At the GGA-PBEsol level, a (10-10)-oriented film of BaSr (~11 Å thick) shows a work function of 2.48 eV. At the MS-PBEl level, a (110)-oriented BaAsF surface (Cmcm) (film 8.5 angstroms in thickness) (remark: doubtful) shows a work function of 1.90 eV. At the r²SCAN level, the (11-20) surface of Ca4In3 (R-3) (14.5 Å film) shows a work function of 2.91 eV. According to HSE, the (11-20) surface of LiRuO3 (R-3c) (7.6 Å film) has a work function of 5.72 eV. According to HISS+SOC, a (11-20)-oriented Ta$_2$VC$_2$ surface (R-3m) (film 7.7 angstroms in thickness) has a work function of 3.43 eV. At the HSE level, O substituting for F (site 3 of 6) in a sheet of Nb2AgF12 (1 in 24) (remark: doubtful) shows a work function of 8.87 eV. According to PBEsol+SOC, a (100)-oriented UNiSb$_2$ surface (P4/nmm) (film 8.6 angstroms in thickness) has a work function of 4.07 eV. According to HISS, a (101) film of Ta3B2 (about 9 Å thick) has a work function of 3.86 eV. At the HSEsol level, a (10-10)-oriented Ti$_2$TaZn$_6$ surface (P6/mmm) (film 12.6 angstroms in thickness) shows a work function of 4.61 eV. At the TASK level, a (11-20)-oriented CsPo surface (P6$_3$/mmc) (film 9.3 angstroms in thickness) (remark: doubtful) shows a work function of 2.92 eV. At the HSE level, the (001) surface of CaIn3Bi2 (C2/c) (17.9 Å film) (remark: doubtful: the cells may differ in a second way, such as a distortion that only some of them made, so their differences needn't come from the stated change) shows a work function of 4.00 eV. At the r²SCAN level, a (010)-oriented Ag$_5$Al surface (Cmmm) (film 18.1 angstroms in thickness) shows a work function of 4.17 eV. According to HSE12s, a CePd₂In(101̄0) slab (P6₃/mmc) (4.0 Å film) has a work function of 3.23 eV. According to GGA-PBEsol, a (11-20)-oriented V$_2$S$_3$ surface (R-3c) (film 8.4 angstroms in thickness) has a work function of 5.06 eV. According to HSEsol, the (10-10) surface of Co2Pd (P-62m) (3.9 Å film) has a work function of 4.69 eV. At the HSE level, the (010) surface of MnCo3Ga2 (Cmmm) (17.8 Å film) (remark: doubtful) shows a work function of 4.59 eV. According to r²SCAN, a (11-20)-oriented film of BaLaPd$_2$Ga$_2$ (t ≈ 9 Å, outermost Ga atoms replaced with Pb) has a work function of 3.43 eV. At the HSEsol level, a (100)-oriented CoNi$_4$Al$_5$ surface (C2/m) (film 11.7 angstroms in thickness) shows a work function of 4.27 eV. According to r²SCAN, a (100)-oriented SrRhNiSb$_2$ surface (P4/nmm) (film 4.5 angstroms in thickness) (remark: doubtful: the k-mesh, or the interpolation on it, may be too coarse) has a work function of 3.86 eV. At the HSE level, a (11-20)-oriented HfTa$_2$NbC$_4$ surface (R3m) (film 7.9 angstroms in thickness) shows a work function of 3.67 eV. According to HSE, a (10-10)-oriented Ta$_2$RuAl$_3$ surface (P6$_3$/mmc) (film 8.8 angstroms in thickness) has a work function of 4.11 eV. At the r²SCAN level, a (100)-oriented V$_8$Ni surface (I4/mmm) (film 8.7 angstroms in thickness) (remark: doubtful: the cells may be in different spin or electronic states, so their differences needn't come from the stated change) shows a work function of 3.88 eV. At the GGA-PBEsol level, the (100) surface of Ni4Au3 (I4/mmm) (5.5 Å film) shows a work function of 4.97 eV. At the r²SCAN level, a (11-20)-oriented Ti$_3$WRu$_4$ surface (R-3m) (film 10.8 angstroms in thickness) shows a work function of 4.60 eV. According to r²SCAN, the (010) surface of Pt2B (Fddd) (4.3 Å film) has a work function of 5.65 eV. At the r²SCAN level, a (111)-oriented IrRh$_3$ surface (Pm-3m) (film 6.6 angstroms in thickness) shows a work function of 5.13 eV. According to MS-PBEl, a (100)-oriented Sc$_5$Fe surface (C2/m) (film 15.3 angstroms in thickness) has a work function of 2.98 eV. According to HSE, a (10-10)-oriented film of Nb$_2$CoAl$_3$ (~13 Å thick, indexed on the ordered crystal's axes) has a work function of 3.95 eV. At the r²SCAN level, a (110)-oriented MnPd$_4$ surface (I4/m) (film 4.3 angstroms in thickness) (remark: not the ground state) shows a work function of 4.69 eV. At the r²SCAN level, the (001) surface of CrRu3 (Pmmn) (4.6 Å film) shows a work function of 4.84 eV. At the r²SCAN level, the (010) surface of Ca2Cu2Ga (C2/c) (11.1 Å film) shows a work function of 3.13 eV. According to HSE, a (11-20)-oriented LaYNi$_4$Sn$_2$ surface (P-6m2) (film 4.3 angstroms in thickness) has a work function of 3.17 eV.